rVV10 run on Bi5SbS4Te5 (P3m1), N(S) (site 1 of 4), 1/12 substitution finished: lattice parameter a = 4.267 Å, length of lattice vector c = 29.33 Å, average of the 3 shortest interatomic distances from the doping site = 2.316 Å, relative change in mean atomic volume = -1.943 %
r²SCAN run on ZrRhPdAu (Pmmm), neutral Au vacancy, 32-atom cell, from the pure elements finished: formation energy E_f = 1.75 eV